DFT results

Q: What does r2SCAN + a Boltzmann size-effect model give for NiSi (space group Pmmn) ((100) top surface, current in that plane and perpendicular to [010], single crystal with fully diffuse surfaces, with the a axis shorter than b) (remark: not checked against measurements; its bulk resistivity comes from a calculation that missed its lab check)?
A: The thin-film resistivity at 295 K (5 nm thick) is 12.6 μΩ cm, the thin-film resistivity at 295 K (10 nm thick) is 9.96 μΩ cm and the thin-film resistivity at 295 K (20 nm thick) is 8.49 μΩ cm.

Q: What does r2SCAN + a Boltzmann size-effect model give for S-phase Al2CuMg ((100) top surface, current in that plane and perpendicular to [001], single crystal with fully diffuse surfaces) (remark: not checked against measurements; its bulk resistivity comes from a calculation that missed its lab check)?
A: The thin-film resistivity at 295 K (5 nm thick) is 19.7 μΩ cm, the thin-film resistivity at 295 K (10 nm thick) is 15.1 μΩ cm and the thin-film resistivity at 295 K (20 nm thick) is 12.1 μΩ cm.

Q: What does r2SCAN + a Boltzmann size-effect model give for Ta3B2 (space group P4/mbm, #127) ((101) top surface, current in that plane and perpendicular to [010], single crystal with fully diffuse surfaces) (remark: not checked against measurements; its bulk resistivity comes from a calculation that missed its lab check)?
A: The thin-film resistivity at 295 K (5 nm thick) is 26.5 μΩ cm, the thin-film resistivity at 295 K (10 nm thick) is 18.6 μΩ cm and the thin-film resistivity at 295 K (20 nm thick) is 14.3 μΩ cm.

Task: estimate the r2SCAN + a Boltzmann size-effect model result for LuGe2 (space group Cmcm, #63) ((111) top surface, current in that plane and perpendicular to [10-1], single crystal with fully diffuse surfaces) (remark: not checked against measurements; its bulk resistivity comes from a calculation that missed its lab check).
Answer: thin-film resistivity at 295 K (5 nm thick) 72.1 μΩ cm, thin-film resistivity at 295 K (10 nm thick) 58.3 μΩ cm and thin-film resistivity at 295 K (20 nm thick) 51.4 μΩ cm